{"formula": "ReSSe", "sg": "P63mc, hexagonal", "case": "pressurized to 4 GPa", "xc": "rev-vdW-DF2", "change in volume [%]": -6.381}
{"formula": "Al2B4N5As", "sg": "P3m1, trigonal", "case": "pressurized to 1.5 GPa", "xc": "PBE+D3(BJ)", "change in volume [%]": -3.447}
{"formula": "CdI2-type HfSe2", "case": "pressurized to 2 GPa", "xc": "r2SCAN+D3(BJ)", "change in volume [%]": -5.286}
{"formula": "H2Sb2HfO6", "sg": "P-3m1, trigonal", "case": "pressurized to 1.5 GPa", "xc": "PBE+D3(BJ)", "change in volume [%]": -8.188}
{"formula": "CaSn2ZnSe4", "sg": "P4mm, tetragonal", "case": "pressurized to 1 GPa", "xc": "rev-vdW-DF2", "change in volume [%]": -2.805}
{"formula": "La2MnAlO6", "sg": "P4/mmm, tetragonal", "case": "pressurized to 5 GPa", "xc": "PBEsol", "change in volume [%]": -2.329}
{"formula": "La2TiGaO6", "sg": "P4/mmm, tetragonal", "case": "pressurized to 10 GPa", "xc": "PBEsol", "change in volume [%]": -4.520}
{"formula": "LaInSb", "sg": "I41md, tetragonal", "case": "pressurized to 2 GPa", "xc": "PBE", "change in volume [%]": -3.989}
{"formula": "Pb2GaTaN4", "sg": "P4mm, tetragonal", "case": "pressurized to 6 GPa", "xc": "PBEsol", "change in volume [%]": -4.119}
{"formula": "SnSi4CGe4", "sg": "R3m, rhombohedral", "case": "pressurized to 6 GPa", "xc": "LDA", "change in volume [%]": -6.237}
{"formula": "Li2RhScO4", "sg": "P-3m1, trigonal", "case": "pressurized to 2.5 GPa", "xc": "PBEsol", "change in volume [%]": -1.826}
{"formula": "CaS3", "sg": "Pmm2, orthorhombic", "case": "pressurized to 0.5 GPa", "xc": "PBEsol", "change in volume [%]": -1.058}
{"formula": "Cs2AuMnCl6", "sg": "P-3m1", "case": "at 2 GPa", "xc": "PBE", "change in volume [%]": -10.86}
{"formula": "Na3CuI4", "sg": "R-3m, rhombohedral", "case": "pressurized to 1.5 GPa", "xc": "PBE", "change in volume [%]": -6.224}
{"formula": "ordered Hf0.5Ti0.5O2", "sg": "P-4m2, tetragonal", "case": "pressurized to 3 GPa", "xc": "r2SCAN", "change in volume [%]": -1.550}
{"formula": "CuInO2", "sg": "P4mm, tetragonal", "case": "pressurized to 3 GPa", "xc": "PBEsol", "remark": "doubtful", "change in volume [%]": -4.237}
{"formula": "CdHgSeTe", "sg": "R3m", "case": "at 3 GPa", "xc": "PBE", "change in volume [%]": -6.426}
{"formula": "Ga5Al2SbAs6", "sg": "R3m, rhombohedral", "case": "pressurized to 2 GPa", "xc": "PBEsol", "change in volume [%]": -2.797}
{"formula": "Nb3MoCrN5", "sg": "P3m1", "case": "at 9 GPa", "xc": "PBEsol", "change in volume [%]": -2.458}
{"formula": "ordered Pd2Si0.5Ge0.5", "sg": "P-6m2, hexagonal", "case": "pressurized to 6 GPa", "xc": "PBEsol", "change in volume [%]": -2.952}
{"formula": "HfSi3C2Ge2", "sg": "P3m1", "case": "at 6 GPa", "xc": "PBE", "change in volume [%]": -4.591}
{"formula": "Ga4Al3PAs6", "sg": "R3m, rhombohedral", "case": "pressurized to 6 GPa", "xc": "PBEsol", "change in volume [%]": -6.832}
{"formula": "ordered InP0.125As0.875", "sg": "I-42m, tetragonal", "case": "pressurized to 2 GPa", "xc": "PBEsol", "change in volume [%]": -3.192}
{"formula": "ordered Hf0.5Zr0.5O2", "sg": "P-4m2, tetragonal", "case": "pressurized to 6 GPa", "xc": "PBEsol", "change in volume [%]": -2.850}